First-principles data

Calculations on hexagonal SnRh (space group P-62m) with r²SCAN yield a rigidity modulus of 71 GPa and an elastic modulus (E) of 184 GPa. With r2SCAN+rVV10, we obtain for orthorhombic LuBO3 (space group Cmcm) an E_f of -3.39 eV atom⁻¹. With r²SCAN, we obtain for hexagonal Al9Co2Sr (space group P6/mmm) a B0 of 91 GPa. With r2SCAN+rVV10, we obtain for monoclinic Ca6As2Se3 (space group C2/m) a mass per unit volume of 3.25 g/cc, a formation energy ΔEcp relative to the most competing phases of 102 meV atom⁻¹ and a crystal binding energy relative to isolated atoms of 4.30 eV atom⁻¹. Calculations on CsCl-type MnV with r²SCAN yield a ratio of the second-largest to the largest principal plasma energy of 1, a solar absorptivity of a planar surface of 46 %, a daylight transmittance at a film thickness of 10 nm of 25 %, a −ε1/ε2 at 633 nm of 0.00, a reflectance at 633 nm of 47 % and a reflectance difference between polarizations at 633 nm of 0 points. With HSE, we obtain for trigonal Al4Ga2O9 (space group P-3c1) a calculated band-gap energy of 6.63 eV. With r²SCAN, we obtain for fcc Al a mass per unit volume of 2.82 g/cc, a formation energy ΔEcp relative to the most competing phases of 1 meV atom⁻¹, a crystal binding energy relative to isolated atoms of 3.59 eV atom⁻¹ and a total density of states (TDOS) at EF of 0.37 per eV per atom. As measured, it has a density of 2.7 g/cm³ (fcc) and a cohesive energy of 3.36 eV per atom (fcc). Calculations on cubic Ga3Er (space group Pm-3m) with r²SCAN yield an electron-phonon resistivity at 300 K of 14.5 micro-ohm cm. Calculations on monoclinic MgCa3B8O16 (space group Pc) with r²SCAN yield a net spin moment of 0.00 μ_B/atom. With Boltzmann equation in r2SCAN, we obtain for Na3AlNb2O6 (space group R-3m) (temperature: 300) an average lattice thermal conductivity at room temperature from the Boltzmann transport equation with r2SCAN of 20.96 W m⁻¹ K⁻¹, a lattice thermal conductivity along the least conductive direction at room temperature (r2SCAN) of 4.44 W m⁻¹ K⁻¹, a ratio of the largest to the smallest principal lattice thermal conductivity at room temperature calculated with r2SCAN of 6.6, a r2SCAN average phonon linewidth-to-frequency ratio at room temperature of 1.0 % and a proportion of κL due to wave-like phonon tunnelling at room temperature (Boltzmann equation, r2SCAN) of 1.37 %. With r2SCAN+rVV10, we obtain for NaYSnTe3 (space group C2/m) a rigidity modulus of 24 GPa and an elastic modulus (E) of 60 GPa. Calculations on rhombohedral Co2Si3Te3 (space group R-3) with r²SCAN yield a B0 of 101 GPa. With r²SCAN, we obtain for the (110) cubic AgMgLi2 surface (space group Fm-3m) a surface formation energy of 0.69 J/m^2. Calculations on 9R Li with r²SCAN yield a clean-limit London penetration depth (r2SCAN, with any spin-orbit correction) of 34 nm, a clean-limit coherence length (r2SCAN, with any SOC correction) of 5306 nm, a λep⟨(ħω)²⟩ in r²SCAN, including any correction for spin–orbit coupling of 230 meV², an Allen-Dynes logarithmic average frequency ωln (r2SCAN, any SOC correction included) of 20.6 meV and a μ₀H_c(0 K) of 1 mT. With r2SCAN+rVV10, we obtain for Sr3MgO (space group Pm-3m) a rigidity modulus of 19 GPa and an elastic modulus (E) of 49 GPa. Calculations on monoclinic La2SiO5 (space group P2_1/c) with GGA-PBEsol yield an atomic volume of 14.4 Å^3/atom.